r2SCAN+rVV10 gives Sn(NMe2)4 adsorbed on α-quartz SiO2(0001) with 9.7 geminal silanols per nm² (intact molecule, surface coverage 0.70 nm^-2) (remark: at best metastable, as a reacted form is lower in r2SCAN+rVV10) a min. d(H···N), H-bond with surface O-H as the donor of 1.65 Å, a largest change in tin-nitrogen bond length on adsorption of 0.053 Å, a largest change in carbon-nitrogen bond length on adsorption of 0.021 Å and a largest change in carbon-hydrogen bond length on adsorption of -0.014 Å.